Simulation summary

* zinc-blende gallium monoarsenide (F-43m), Cu(i): HSE06 + a hydrogenic model with r²SCAN's band mass (remark: a lower state may be missing; spin-orbit coupling matters here, and is left out; less sure for a partly filled d or f shell; this method missed its lab check) charge-state transition level (1+/0) referenced to the VBM 1.36 eV, charge-state transition level (1+/0) under the CBM 0.00 eV; vs lab value: GaAs (F-43m): defect level below the conduction band 0.07 eV (for Cu, single donor, interstitial), defect level below the conduction band 0.07 eV (for Cu, interstitial, single donor)
* isolated system of one neutral titanium atom and one neutral tin atom, lowest electronic state found, spin-unrestricted: scalar-relativistic r²SCAN N↑ − N↓ at 0.25 Å separation 2, N↑ − N↓ at 0.3 Å separation 2, N↑ − N↓ at 0.35 Å separation 2, N↑ − N↓ at 0.4 Å separation 0.00, N↑ − N↓ at 0.45 Å separation 0.00, N↑ − N↓ at 0.5 Å separation 2